Within DFT (r2SCAN), HfAlB4 in P6/mmm is found to have an elastic shear modulus of 146 GPa and a tensile modulus of 357 GPa.

Within r2SCAN+rVV10, AcMg2Bi2 in P-3m1 is found to have an elastic shear modulus of 19 GPa and a tensile modulus of 49 GPa.

Na3F2 in R-3m was studied in DFT (r2SCAN), where its elastic shear modulus equals 11 GPa and its tensile modulus equals 30 GPa.

Hf8Tl3PbC4 in R-3m was studied in DFT (r2SCAN), where its elastic shear modulus equals 80 GPa and its tensile modulus equals 201 GPa.

Within DFT (r2SCAN), YRhN2 in R-3m is found to have an elastic shear modulus of 155 GPa and a tensile modulus of 381 GPa.

Within r2SCAN+rVV10, NbVTe2Cl6O2F8 in Cm is found to have an elastic shear modulus of 12 GPa and a tensile modulus of 31 GPa.

Fe2Ir3Sn in Cmmm was studied in DFT (r2SCAN), where its elastic shear modulus equals 98 GPa and its tensile modulus equals 259 GPa.

Zr2Se5S in Pm was studied in r2SCAN+rVV10, where its elastic shear modulus equals 23 GPa and its tensile modulus equals 58 GPa.

Within DFT (r2SCAN), Os2IrB6 in Cmcm is found to have an elastic shear modulus of 134 GPa and a tensile modulus of 352 GPa.

KInSb4 in Fdd2 was studied in r2SCAN+rVV10, where its elastic shear modulus equals 13 GPa and its tensile modulus equals 35 GPa.

Within DFT (r2SCAN), La4Ga6O15 in Cm is found to have an elastic shear modulus of 52 GPa and a tensile modulus of 138 GPa.

Within DFT (r2SCAN), ThPtSb3 in Pbcm is found to have an elastic shear modulus of 32 GPa and a tensile modulus of 86 GPa.

Within DFT (r2SCAN), Ba5Pd6 in Cmmm is found to have an elastic shear modulus of 15 GPa and a tensile modulus of 41 GPa.

Within r2SCAN+rVV10, Sr7YO8 in Fm-3m is found to have an elastic shear modulus of 66 GPa and a tensile modulus of 163 GPa.

Within DFT (r2SCAN), Ta4WRu in Cmmm is found to have an elastic shear modulus of 118 GPa and a tensile modulus of 305 GPa.

CaCuZn2 in Cmcm was studied in DFT (r2SCAN), where its elastic shear modulus equals 26 GPa and its tensile modulus equals 65 GPa.

Within DFT (r2SCAN), LiBe2BO4 in I-4 is found to have an elastic shear modulus of 140 GPa and a tensile modulus of 344 GPa.

Within DFT (r2SCAN), Sc2O in P42/mnm is found to have an elastic shear modulus of 73 GPa and a tensile modulus of 183 GPa.

Pb3Cu8ZnO8 in P2/c was studied in r2SCAN+U, where its elastic shear modulus equals 20 GPa and its tensile modulus equals 54 GPa.

Within DFT (r2SCAN), Ru2Ir2BeSi2 in Pnma is found to have an elastic shear modulus of 123 GPa and a tensile modulus of 321 GPa.

Ti2B2C in P6_3/mmc was studied in DFT (r2SCAN), where its elastic shear modulus equals 234 GPa and its tensile modulus equals 537 GPa.

ZnSc8Hf7N16 in R-3m was studied in DFT (r2SCAN), where its elastic shear modulus equals 174 GPa and its tensile modulus equals 420 GPa.

Bi6CdTe4 in R-3m was studied in r2SCAN+rVV10, where its elastic shear modulus equals 17 GPa and its tensile modulus equals 43 GPa.

Within r2SCAN+rVV10, AgAuAs2Te2 in Cc is found to have an elastic shear modulus of 20 GPa and a tensile modulus of 49 GPa.